First-principles data

r²SCAN run on BCoLaN (space group No. 129) (remark: doubtful: the average over energy may be far from the value at the Fermi level itself, and can even change the other way) finished: density of states N(E) averaged over approximately EF ± 0.2 eV = 0.220 states/eV per atom
OFR2 run on Nb2Pd (space group No. 69), (100) in-plane biaxial strain of -0.5% finished: density of states N(E) averaged over approximately EF ± 0.2 eV = 0.695 states/eV per atom, ⟨vF⟩ = 5.082 10⁵ m/s, strain energy per atom = 0.462 meV per atom, avg. in-plane stress (+ = tension) = -0.779 GPa
OFR2 run on Cu2GaRh (space group No. 123), +1% [110] uniaxial strain finished: density of states N(E) averaged over approximately EF ± 0.2 eV = 0.230 states/eV per atom, ⟨vF⟩ = 6.573 10⁵ m/s, strain energy per atom = 1.084 meV per atom, uniaxial stress (tension positive) = 2.402 GPa
GGA-PBEsol run on Ti (space group P6/mmm), +2.4% uniaxial strain along [1-100] (remark: doubtful: the average over energy may be far from the value at the Fermi level itself, and can even change the other way) finished: density of states N(E) averaged over approximately EF ± 0.2 eV = 1.004 states/eV per atom
HSE12+SOC run on Pt2Se3Te3Ti (space group No. 156), in the HfPt2Se3Te3 lattice finished: density of states N(E) averaged over approximately EF ± 0.2 eV = 0.125 states/eV per atom
r²SCAN run on Cu3AsS4 (space group P-43m), +2.4% biaxial strain in the (001) plane, other dimensions held finished: density of states N(E) averaged over approximately EF ± 0.2 eV = 0.341 states/eV per atom, strain energy per atom = 10.90 meV per atom, avg. in-plane stress (+ = tension) = 3.684 GPa
LDA (VWN) run on Cr3N2 (space group No. 166) finished: density of states N(E) averaged over approximately EF ± 0.2 eV = 0.768 states/eV per atom
r²SCAN run on IrP2Y (space group No. 119) finished: density of states N(E) averaged over approximately EF ± 0.2 eV = 0.444 states/eV per atom, ⟨vF⟩ = 4.747 10⁵ m/s
WC run on CrRu4V3 (space group No. 229) finished: density of states N(E) averaged over approximately EF ± 0.2 eV = 1.185 states/eV per atom, degree of spin polarisation around EF = 32.47 %, max. atomic spin moment ms = 2.327 μ_B
WC run on MAX-phase CGaTa2, (0001) in-plane biaxial strain of +2.4% finished: density of states N(E) averaged over approximately EF ± 0.2 eV = 0.422 states/eV per atom
r²SCAN run on Ag2Cu3Ta (space group No. 99), at a pressure of 16 GPa finished: density of states N(E) averaged over approximately EF ± 0.2 eV = 0.465 states/eV per atom
HSE run on NbAuAl2 (space group P4/mmm), -2% biaxial strain in the (100) plane finished: density of states N(E) averaged over approximately EF ± 0.2 eV = 0.232 states/eV per atom, ⟨vF⟩ = 6.541 10⁵ m/s, strain energy per atom = 10.77 meV per atom, avg. in-plane stress (+ = tension) = -5.521 GPa
GGA-PBEsol run on AlGaNP (space group No. 160) finished: density of states N(E) averaged over approximately EF ± 0.2 eV = 0.078 states/eV per atom, Hill-averaged shear modulus GH = 55.13 GPa, Hill-averaged Young's modulus = 142.5 GPa, elastic stiffness c11 = 187.5 GPa, elastic stiffness c12 = 75.37 GPa, elastic stiffness c13 = 63.12 GPa
HSE run on Ba2Zn2SiPb (space group P-6m2), +0.75% shear strain between [1-100] and [11-20] finished: density of states N(E) averaged over approximately EF ± 0.2 eV = 0.236 states/eV per atom, strain energy per atom = 0.172 meV per atom, shear stress σs = 0.229 GPa
BLYP run on NiSnZr2 (space group No. 11) finished: density of states N(E) averaged over approximately EF ± 0.2 eV = 1.026 states/eV per atom
LDA run on Ag2B (space group P-3m1) finished: density of states N(E) averaged over approximately EF ± 0.2 eV = 0.258 states/eV per atom